DFT results

formula & system & theory & remark & vertical offset Δz from the highest non-H atom of the pre-adsorption surface [angstrom] \\
\hline
Si$_{0.5}$Ge$_{0.5}$(100)-(2×1) with the dangling bond of every dimer atom saturated by one Cl & O atom (bonded to 2 Si of the surface; O-surface Si 1.62 to 1.64 Å) of reacted O3 (split into 2 × O (on Si) and O (on Ge and Si)), areal coverage of 0.82 per square nanometer & r2SCAN+rVV10 & one random arrangement of the alloy; other products may be lower & -3.4 \\